First-principles data

## orthorhombic WTe2 (space group Pmn21, no. 31), two-dimensional (2D) nanosheet, 3 layers
PBE+D3(BJ) results
mean distance to the nearest neighbour: 2.747 Å
height between the outermost atoms: 17.90 Å
mean spacing of the layers: 6.860 Å

## ZnAg3, (111) slab, about 9 Å thick, with Sn for the outermost Ag
DFT-PBEsol results
mean distance to the nearest neighbour: 2.765 Å
height between the outermost atoms: 7.536 Å
distance from a replaced site to the nearest atom of the rest of the film: 2.863 Å